SrNi₂As₂ (space group I4/mmm) was studied in SCAN (remark: doubtful: it includes the strain energy of another functional's geometry), where its energy of formation equals -0.72 eV/atom.
Within r²SCAN, WZr4TiN6 (space group P4mm) is found to have a calculated band gap of 0.00 eV.
Si₂ZrTiO₈ (space group Cmm2) was studied in MACE-MPA-0+D3(BJ) (machine-learned potential), where its volume equals 9.6 Å³/atom.
Within r2SCAN+D3(BJ), Zr₃Ti₃Te₄ (space group Amm2) (+1% uniaxial strain parallel to [100]) (remark: doubtful) is found to have a density of states within about 0.2 eV of the Fermi level of 0.458 states/eV per atom.
Within HSE06, Cr₂Mn₃Al (space group P4/mmm) is found to have a bulk modulus of 262 GPa.
Within PBEsol, Hf₄CuC₂S (space group P6̄m2) is found to have a density of states within about 0.2 eV of the Fermi level of 0.587 states/eV per atom.
PdAu₄Sn (space group C2/m) was studied in r²SCAN, where its lattice constant a equals 9.629 Å, its lattice constant b equals 4.184 Å, its lattice constant c equals 5.662 Å, its density equals 15.71 g/cm³, its mean distance to the nearest neighbour equals 2.801 Å and its β of the conventional cell equals 110.1 °.
V₄ZnC₂P (space group P6̄m2) was studied in PBEsol, where its elastic constant C33 equals 312.2 GPa, its elastic constant C44 equals 146.0 GPa, its Poisson's ratio (Hill average) equals 0.224, its longitudinal speed of sound in a polycrystal equals 7.865 km/s, its transverse speed of sound in a polycrystal equals 4.691 km/s and its elastic Debye temperature equals 690.3 K.
BaCoAsO₆ (space group P312) (using the BaRhAsO₆ cell parameters) was studied in r²SCAN, where its largest spin moment on one atom equals 1.442 μB.
AuSiAs (space group R3m) was studied in PBEsol+D3, where its energy of formation equals 0.00 eV/atom.
Within TM, AgAuAl₂S₄ (space group I4̄) (remark: doubtful) is found to have a hole mass (harmonic mean over directions) of 1.265 m_e.
Within HSE06, CoNi₂Ga (space group P4/mmm) (-1% uniaxial strain parallel to [001]) (remark: doubtful) is found to have a volume of 11.7 Å³/atom.